DFT results

## CHf3Si (Cmcm), -2.4% (001) biaxial strain
r2SCAN results
V/N: 15.8 A^3/atom

## Li4Nb4O7S (Cm), +1.5% (001) biaxial strain
PBEsol results
effective mass of electrons: 2.55 mₑ

## sodium iridium bromide (Na2IrBr6) (Fm-3m)
HSE12s results
density of states within about 0.2 eV of the Fermi energy: 0.845 states/eV per atom

## zinc aluminum gallium oxide (Zn4AlGaO7) (P63/mmc)
r2SCAN results
E_f: -2.00 eV atom⁻¹

## Al2SeTeZr2 (P4mm), +2% (110) biaxial strain
LDA results
computed Eg: 0.00 eV

## K3AsS4 (potassium tetrathioarsenate) (I-43m)
r2SCAN results
effective mass of electrons: 0.78 mₑ

## La12PdAuIn4 intermetallic (P-62m), -2.25% (0001) biaxial strain
PBEsol results
V/N: 29.8 A^3/atom

## Al4As6B3Sb (Imm2)
PBEsol results
V/N: 19.4 A^3/atom